First-principles data

MnAl [P4/mmm], external pressure of 5 GPa by WC -> electronic density of states near the Fermi level (within about 0.2 eV) 0.979 states/eV per atom, Fermi-surface average of vF 2.826 10⁵ m/s, near-EF spin polarization -82.49 %, highest spin magnetic moment among all atomic sites 1.768 μ_B [experiment: MnAl (τ, P4/mmm) at ambient pressure: ordered moment = 1.94 μB (for Mn)]
Sc3SiC [Pm-3m] by r²SCAN -> electronic density of states near the Fermi level (within about 0.2 eV) 0.445 states/eV per atom, G_Hill 94.35 GPa, polycrystalline Young's modulus (Hill) 221.9 GPa, stiffness matrix element C11 267.8 GPa, stiffness matrix element C12 37.19 GPa, stiffness matrix element C44 82.48 GPa
CaGa2Si2 [P-3m1], on the lattice of LaGa2Si2 by HSE -> electronic density of states near the Fermi level (within about 0.2 eV) 0.229 states/eV per atom
ZrTiSi2 [Pmc21] by GGA-PBEsol -> electronic density of states near the Fermi level (within about 0.2 eV) 0.299 states/eV per atom, G_Hill 98.34 GPa, polycrystalline Young's modulus (Hill) 242.7 GPa, relative total energy (Pmn21 phase taken as zero) 22.64 meV atom⁻¹, ν_VRH 0.234, vL (polycrystal) 7.475 km/s
RhCu2Al2 [Cm], with the lattice vectors of AgCu2Al2 by r²SCAN+rVV10+SOC -> electronic density of states near the Fermi level (within about 0.2 eV) 0.336 states/eV per atom
La2AlGe [Amm2] by r²SCAN -> electronic density of states near the Fermi level (within about 0.2 eV) 0.881 states/eV per atom, Fermi-surface average of vF 2.528 10⁵ m/s
WRuCo2 [I-4m2] by LDA -> electronic density of states near the Fermi level (within about 0.2 eV) 1.326 states/eV per atom, Fermi-surface average of vF 2.468 10⁵ m/s, near-EF spin polarization 2.54 %, highest spin magnetic moment among all atomic sites 0.592 μ_B
CSi4 [Imma] by r²SCAN -> electronic density of states near the Fermi level (within about 0.2 eV) 0.105 states/eV per atom
SrPt6B2 [P6/mmm] by HSE -> electronic density of states near the Fermi level (within about 0.2 eV) 0.205 states/eV per atom
TaWIr6 [P-6m2] by HISS+SOC -> electronic density of states near the Fermi level (within about 0.2 eV) 0.304 states/eV per atom
Y2GeC [R-3m] by r²SCAN+SOC -> electronic density of states near the Fermi level (within about 0.2 eV) 0.236 states/eV per atom, Fermi-surface average of vF 7.069 10⁵ m/s
MgScPt [I4mm] by LDA -> electronic density of states near the Fermi level (within about 0.2 eV) 0.362 states/eV per atom, Fermi-surface average of vF 4.793 10⁵ m/s
PdPtNi2 [P4/mmm], with the lattice vectors of FePtNi2 by HSE -> electronic density of states near the Fermi level (within about 0.2 eV) 0.409 states/eV per atom, near-EF spin polarization -34.31 %, highest spin magnetic moment among all atomic sites 1.187 μ_B
B19 TiPt by LDA -> electronic density of states near the Fermi level (within about 0.2 eV) 1.036 states/eV per atom, Fermi-surface average of vF 3.255 10⁵ m/s
PdRhIn2 [Fm-3m] by r²SCAN -> electronic density of states near the Fermi level (within about 0.2 eV) 0.496 states/eV per atom, Fermi-surface average of vF 7.009 10⁵ m/s, G_Hill 28.89 GPa, polycrystalline Young's modulus (Hill) 81.51 GPa, stiffness matrix element C11 160.1 GPa, stiffness matrix element C12 148.6 GPa
Zr3CN [R32] by MS-B86bl -> electronic density of states near the Fermi level (within about 0.2 eV) 0.752 states/eV per atom